{"formula": "thermal ALD of ScSi on Sc/Si-terminated ScSi(010) (axes c < a < b) from ScCl3, then SiHCl3, then H2", "case": "doses: 10 Pa for 2 s then 100 Pa for 10 s then 100 Pa for 10 s, with 5 s purges", "xc": "a mean-field microkinetic model on r²SCAN+rVV10//rev-vdW-DF2 (worse than guessing on published processes)", "remark": "this model missed its lab check; the model has no silicide that is richer in Si; some by-products' volatility is assumed; saturation is unsure, as dense layers rebuild the surface; no growth of ScSi, with solid ScCl3 favoured; that may be false, as this functional puts deposition too far uphill", "net Sc GPC at 100 °C [atoms/nm²]": 0.00}